* Mg2ZnAl3 in R-3m: DFT-r2SCAN CIELAB lightness L* 92, CIELAB red-green coordinate a* 0.00, b* coordinate in CIELAB colour space -2, colour coordinate C* (CIELAB) 2
* La2PdCu3Sn4 in P-4m2, No. 115: DFT-r2SCAN CIELAB lightness L* 78, CIELAB red-green coordinate a* -1, b* coordinate in CIELAB colour space 6, colour coordinate C* (CIELAB) 6
* ScHfRu2 in P4/mmm: DFT-r2SCAN CIELAB lightness L* 74, CIELAB red-green coordinate a* 0.00, b* coordinate in CIELAB colour space 4, colour coordinate C* (CIELAB) 4
* Ti6RhC4 in Cmcm, No. 63: DFT-r2SCAN CIELAB lightness L* 75, CIELAB red-green coordinate a* -1, b* coordinate in CIELAB colour space 0.00, colour coordinate C* (CIELAB) 1